Crystal; Space group; Method; Cell length a [Å]; Lattice constant c [Å]
ordered Ba₀.₁Sr₀.₁Ca₀.₈; P4/m, No. 83; GGA-PBEsol; 8.772; 5.621
TiHfCN; R3m, No. 160; GGA-PBE; 3.156; 15.40